Simulation summary

LAK with a full core hole on r2SCAN geometries predicts that an O atom (neighbours Ga at 1.80 Å (which has 4 O), Zn at 1.95 Å (4 O), Ga at 1.95 Å (5 O)) in low-density amorphous InGaZnO4 (5.24 g/cm³) (pristine, quenched model 2, 1 eV broadening, energies calibrated against the measured ZnO peak) (remark: not checked against measurements; a learned potential made the glass) has a peak cross-section of the O K-edge absorption (the only peak) of 1.33 Mb.